ordered MgHfSb0.25As0.75 [#38]
functional: PBEsol
polycrystalline longitudinal elastic wave velocity vl: 4.228 km/s
transverse sound velocity vt of the polycrystalline aggregate: 2.338 km/s
Debye temperature from elastic constants: 283.8 K

K4Pd2Te3Se [Cm]
functional: PBEsol
polycrystalline longitudinal elastic wave velocity vl: 2.739 km/s
transverse sound velocity vt of the polycrystalline aggregate: 1.189 km/s
Debye temperature from elastic constants: 126.8 K

cobalt silver selenide (Co4AgSe8) [#216]
functional: PET-OMat-S (machine-learned potential)
polycrystalline longitudinal elastic wave velocity vl: 3.467 km/s
transverse sound velocity vt of the polycrystalline aggregate: 1.551 km/s
Debye temperature from elastic constants: 191.4 K

NaCl-type YBi
functional: r2SCAN
polycrystalline longitudinal elastic wave velocity vl: 3.691 km/s
transverse sound velocity vt of the polycrystalline aggregate: 2.155 km/s
Debye temperature from elastic constants: 225.1 K

manganese beryllium telluride (Mn5BeTe6) [#8]
functional: r2SCAN
remark: not the ground state
polycrystalline longitudinal elastic wave velocity vl: 3.686 km/s
transverse sound velocity vt of the polycrystalline aggregate: 1.784 km/s
Debye temperature from elastic constants: 191.0 K

radium telluride (RaTe) [#225]
functional: PET-MAD-S 1.6 (machine-learned potential)
polycrystalline longitudinal elastic wave velocity vl: 2.578 km/s
transverse sound velocity vt of the polycrystalline aggregate: 1.494 km/s
Debye temperature from elastic constants: 135.7 K

In6As5P [P31m]
functional: PET-OMat-S+D3(BJ) (machine-learned potential)
polycrystalline longitudinal elastic wave velocity vl: 4.050 km/s
transverse sound velocity vt of the polycrystalline aggregate: 2.183 km/s
Debye temperature from elastic constants: 238.7 K

ordered Al0.5In0.25Ga0.25P0.75Sb0.25 [#38]
functional: r2SCAN
polycrystalline longitudinal elastic wave velocity vl: 5.715 km/s
transverse sound velocity vt of the polycrystalline aggregate: 3.249 km/s
Debye temperature from elastic constants: 374.2 K

Mg2ZnAl3Sb3Te3 [#8]
functional: PBEsol
polycrystalline longitudinal elastic wave velocity vl: 4.153 km/s
transverse sound velocity vt of the polycrystalline aggregate: 2.197 km/s
Debye temperature from elastic constants: 234.3 K

aluminum nitride (AlN) [#216]
functional: PBEsol
polycrystalline longitudinal elastic wave velocity vl: 10.51 km/s
transverse sound velocity vt of the polycrystalline aggregate: 6.049 km/s
Debye temperature from elastic constants: 913.8 K
experiment: AlN (P63mc): longitudinal speed of sound 11.27 km/s, Debye temperature 970 K (300 K); AlN (wurtzite, P63mc): transverse speed of sound 6333 m/s

In5AlAs4P2 [#1]
functional: PET-OMAD-S (machine-learned potential)
polycrystalline longitudinal elastic wave velocity vl: 4.333 km/s
transverse sound velocity vt of the polycrystalline aggregate: 2.328 km/s
Debye temperature from elastic constants: 260.3 K

In6Ga3BP4As6 [C2]
functional: MACE-MPA-0 (machine-learned potential)
polycrystalline longitudinal elastic wave velocity vl: 4.439 km/s
transverse sound velocity vt of the polycrystalline aggregate: 2.319 km/s
Debye temperature from elastic constants: 264.6 K

MoMn2Al [P4/mmm]
functional: r2SCAN
remark: doubtful
polycrystalline longitudinal elastic wave velocity vl: 5.472 km/s
transverse sound velocity vt of the polycrystalline aggregate: 2.989 km/s
Debye temperature from elastic constants: 406.1 K

Co3Zn intermetallic [#166]
functional: r2SCAN
polycrystalline longitudinal elastic wave velocity vl: 5.725 km/s
transverse sound velocity vt of the polycrystalline aggregate: 3.029 km/s
Debye temperature from elastic constants: 447.9 K

NbRu2Fe intermetallic [#123]
functional: PBEsol
polycrystalline longitudinal elastic wave velocity vl: 5.992 km/s
transverse sound velocity vt of the polycrystalline aggregate: 3.027 km/s
Debye temperature from elastic constants: 417.6 K

aluminum indium antimonide (AlIn5Sb6) [#157]
functional: PET-OMAD-S+D3(BJ) (machine-learned potential)
polycrystalline longitudinal elastic wave velocity vl: 3.590 km/s
transverse sound velocity vt of the polycrystalline aggregate: 1.845 km/s
Debye temperature from elastic constants: 193.1 K

ordered Ge3Sn1.5Si0.5C3 [#6]
functional: PET-OMat-S+D3(BJ) (machine-learned potential)
polycrystalline longitudinal elastic wave velocity vl: 6.207 km/s
transverse sound velocity vt of the polycrystalline aggregate: 3.734 km/s
Debye temperature from elastic constants: 492.5 K

Ca2PdPtIn intermetallic [#5]
functional: PBEsol
polycrystalline longitudinal elastic wave velocity vl: 3.848 km/s
transverse sound velocity vt of the polycrystalline aggregate: 1.984 km/s
Debye temperature from elastic constants: 235.3 K

Cr4Fe intermetallic [#12]
functional: PBEsol
polycrystalline longitudinal elastic wave velocity vl: 7.383 km/s
transverse sound velocity vt of the polycrystalline aggregate: 3.981 km/s
Debye temperature from elastic constants: 594.6 K

ordered Ge2Sn0.5Si0.5N4 [#160]
functional: PBEsol
polycrystalline longitudinal elastic wave velocity vl: 8.367 km/s
transverse sound velocity vt of the polycrystalline aggregate: 5.039 km/s
Debye temperature from elastic constants: 764.8 K

In3GaAl2As5P [#8]
functional: PET-OMAD-S (machine-learned potential)
polycrystalline longitudinal elastic wave velocity vl: 4.570 km/s
transverse sound velocity vt of the polycrystalline aggregate: 2.495 km/s
Debye temperature from elastic constants: 283.6 K

TaCo6Al5 [Cmmm]
functional: PBEsol
polycrystalline longitudinal elastic wave velocity vl: 6.436 km/s
transverse sound velocity vt of the polycrystalline aggregate: 3.493 km/s
Debye temperature from elastic constants: 509.6 K

Fe5NiAl6 intermetallic [#65]
functional: PBEsol
polycrystalline longitudinal elastic wave velocity vl: 7.447 km/s
transverse sound velocity vt of the polycrystalline aggregate: 4.259 km/s
Debye temperature from elastic constants: 624.4 K

magnesium aluminum niobium carbide (MgAl2Nb6C3) [#8]
functional: PBEsol
remark: doubtful: it relaxed to a cell whose proportions differ from the given one's by over 8%
polycrystalline longitudinal elastic wave velocity vl: 7.046 km/s
transverse sound velocity vt of the polycrystalline aggregate: 4.187 km/s
Debye temperature from elastic constants: 563.6 K